Computed values

[r2SCAN meta-GGA] tetragonal Sc2HfSi2 [P4/mbm]: ⟨q_Bader⟩(Sc) = 1.46 e, ⟨q_Bader⟩(Hf) = 0.65 e, ⟨q_Bader⟩(Si) = -1.79 e
[r2SCAN meta-GGA] Ta2VSi6 [C222]: ⟨q_Bader⟩(Ta) = 0.92 e, ⟨q_Bader⟩(V) = 0.94 e, ⟨q_Bader⟩(Si) = -0.46 e
[r2SCAN meta-GGA] hexagonal YPt2B [P6_222]: ⟨q_Bader⟩(Y) = 1.86 e, ⟨q_Bader⟩(Pt) = -1.07 e, ⟨q_Bader⟩(B) = 0.29 e
[r2SCAN meta-GGA] tetragonal Ca2YPt2 [P4/mbm]: ⟨q_Bader⟩(Ca) = 1.33 e, ⟨q_Bader⟩(Y) = 1.03 e, ⟨q_Bader⟩(Pt) = -1.85 e
[r2SCAN meta-GGA] orthorhombic Ba2AlSi [Amm2]: ⟨q_Bader⟩(Ba) = 1.11 e, ⟨q_Bader⟩(Al) = -0.07 e, ⟨q_Bader⟩(Si) = -2.15 e
[r2SCAN meta-GGA] hexagonal La5Ge3P [P6_3/mcm]: ⟨q_Bader⟩(La) = 1.45 e, ⟨q_Bader⟩(Ge) = -1.86 e, ⟨q_Bader⟩(P) = -1.66 e
[r2SCAN meta-GGA] hexagonal Zr6PdAs2 [P-62m]: ⟨q_Bader⟩(Zr) = 1.00 e, ⟨q_Bader⟩(Pd) = -2.22 e, ⟨q_Bader⟩(As) = -1.87 e
[r2SCAN meta-GGA] orthorhombic V2WPd [Cmmm]: ⟨q_Bader⟩(V) = 0.71 e, ⟨q_Bader⟩(W) = -0.59 e, ⟨q_Bader⟩(Pd) = -0.83 e
[r2SCAN meta-GGA] monoclinic ordered ScHf0.5Ti0.5P2 [P2/m]: ⟨q_Bader⟩(Sc) = 1.66 e, ⟨q_Bader⟩(Hf) = 1.87 e, ⟨q_Bader⟩(Ti) = 1.58 e, ⟨q_Bader⟩(P) = -1.69 e
[r2SCAN meta-GGA] rhombohedral Cs2CaPd3F12 [R-3m]: ⟨q_Bader⟩(Cs) = 0.95 e, ⟨q_Bader⟩(Ca) = 1.69 e, ⟨q_Bader⟩(Pd) = 1.52 e, ⟨q_Bader⟩(F) = -0.68 e
[r2SCAN meta-GGA] Ag2CdGeO4 [I-4]: ⟨q_Bader⟩(Ag) = 0.64 e, ⟨q_Bader⟩(Cd) = 1.25 e, ⟨q_Bader⟩(Ge) = 2.40 e, ⟨q_Bader⟩(O) = -1.23 e
[r2SCAN+rVV10] monoclinic Ba2SrPbSe4 [P2/m]: ⟨q_Bader⟩(Ba) = 1.42 e, ⟨q_Bader⟩(Sr) = 1.51 e, ⟨q_Bader⟩(Pb) = 0.97 e, ⟨q_Bader⟩(Se) = -1.33 e
[r2SCAN meta-GGA] Y6CoPd2 [P21/c]: ⟨q_Bader⟩(Y) = 1.20 e, ⟨q_Bader⟩(Co) = -2.30 e, ⟨q_Bader⟩(Pd) = -2.46 e
[r2SCAN meta-GGA] orthorhombic Ag2Au7Ga2 [Immm]: ⟨q_Bader⟩(Ag) = 0.27 e, ⟨q_Bader⟩(Au) = -0.30 e, ⟨q_Bader⟩(Ga) = 0.77 e
[r2SCAN+rVV10] monoclinic Na3Pa2NpSe6 [C2/m]: ⟨q_Bader⟩(Na) = 0.86 e, ⟨q_Bader⟩(Pa) = 1.77 e, ⟨q_Bader⟩(Np) = 1.75 e, ⟨q_Bader⟩(Se) = -1.31 e
[r2SCAN meta-GGA] rhombohedral Ti2MnPdSb2 [R3m]: ⟨q_Bader⟩(Ti) = 1.28 e, ⟨q_Bader⟩(Mn) = -0.31 e, ⟨q_Bader⟩(Pd) = -1.15 e, ⟨q_Bader⟩(Sb) = -0.56 e
[r2SCAN meta-GGA] LaIr6Ge6 [P6/mmm]: ⟨q_Bader⟩(La) = 1.49 e, ⟨q_Bader⟩(Ir) = -0.64 e, ⟨q_Bader⟩(Ge) = 0.39 e
[r2SCAN+rVV10] cubic ordered Cs0.25Rb0.75Cl [Pm-3m]: ⟨q_Bader⟩(Cs) = 0.84 e, ⟨q_Bader⟩(Rb) = 0.86 e, ⟨q_Bader⟩(Cl) = -0.85 e
[r2SCAN+rVV10] triclinic KH2F4 [P-1]: ⟨q_Bader⟩(K) = 0.92 e, ⟨q_Bader⟩(H) = 0.75 e, ⟨q_Bader⟩(F) = -0.60 e
[r2SCAN meta-GGA] NaIn(CO3)2 [R-3]: ⟨q_Bader⟩(Na) = 0.90 e, ⟨q_Bader⟩(In) = 2.09 e, ⟨q_Bader⟩(C) = 2.38 e, ⟨q_Bader⟩(O) = -1.29 e
[r2SCAN meta-GGA] Mg5In2Ga5 [C2/m]: ⟨q_Bader⟩(Mg) = 1.48 e, ⟨q_Bader⟩(In) = -1.34 e, ⟨q_Bader⟩(Ga) = -0.95 e
[r2SCAN meta-GGA] tetragonal UPdGa5 [P4/mmm]: ⟨q_Bader⟩(U) = 1.21 e, ⟨q_Bader⟩(Pd) = -0.95 e, ⟨q_Bader⟩(Ga) = -0.05 e
[r2SCAN+rVV10] rhombohedral TaS2 [R-3m]: ⟨q_Bader⟩(Ta) = 1.97 e, ⟨q_Bader⟩(S) = -0.98 e
[r2SCAN meta-GGA] NaScB14 [Imma]: ⟨q_Bader⟩(Na) = 0.85 e, ⟨q_Bader⟩(Sc) = 1.64 e, ⟨q_Bader⟩(B) = -0.18 e
[r2SCAN meta-GGA] tetragonal Co2Si3 [P-4c2]: ⟨q_Bader⟩(Co) = -0.59 e, ⟨q_Bader⟩(Si) = 0.39 e
[r2SCAN meta-GGA] rhombohedral Mg4ZnGa2 [R-3m]: ⟨q_Bader⟩(Mg) = 1.50 e, ⟨q_Bader⟩(Zn) = -1.09 e, ⟨q_Bader⟩(Ga) = -2.44 e
[r2SCAN+rVV10] orthorhombic VOF3 [Pca2_1]: ⟨q_Bader⟩(V) = 2.43 e, ⟨q_Bader⟩(O) = -0.66 e, ⟨q_Bader⟩(F) = -0.59 e
[r2SCAN meta-GGA] monoclinic CeFeSb2 [C2/m]: ⟨q_Bader⟩(Ce) = 1.46 e, ⟨q_Bader⟩(Fe) = 0.23 e, ⟨q_Bader⟩(Sb) = -0.85 e
[r2SCAN meta-GGA] orthorhombic SrPtGa4 [Cmcm]: ⟨q_Bader⟩(Sr) = 1.32 e, ⟨q_Bader⟩(Pt) = -1.48 e, ⟨q_Bader⟩(Ga) = 0.04 e
[r2SCAN+rVV10] tetragonal Tl3Zn2Cl2F5 [I4/mmm]: ⟨q_Bader⟩(Tl) = 0.82 e, ⟨q_Bader⟩(Zn) = 1.45 e, ⟨q_Bader⟩(Cl) = -0.67 e, ⟨q_Bader⟩(F) = -0.80 e
[r2SCAN+rVV10] rhombohedral K4CePu3S8 [R-3m]: ⟨q_Bader⟩(K) = 0.80 e, ⟨q_Bader⟩(Ce) = 1.87 e, ⟨q_Bader⟩(Pu) = 1.82 e, ⟨q_Bader⟩(S) = -1.32 e
[r2SCAN meta-GGA] orthorhombic Y2Rh2Ir3B4 [Fmmm]: ⟨q_Bader⟩(Y) = 1.80 e, ⟨q_Bader⟩(Rh) = -0.66 e, ⟨q_Bader⟩(Ir) = -0.69 e, ⟨q_Bader⟩(B) = -0.05 e